Computed values

Formula & Space group & System & Functional & Result \\
\hline
cubic Si8C7Ge & F-43m, cubic & nitrogen replacing carbon (site 2 of 2), substituted fraction x = 1/28 & r²SCAN & lattice constant a 9.019 Å; mean distance from the doped site to its 4 nearest neighbours 1.984 Å; change in volume per atom -0.307 % \\
baddeleyite (ZrO2) & - & calcium replacing zirconium, substituted fraction x = 1/8 & r²SCAN & lattice constant a 5.288 Å; lattice constant b 5.236 Å; lattice constant c 5.298 Å; mean distance from the doped site to its 7 nearest neighbours 2.339 Å; change in volume per atom 2.175 % \\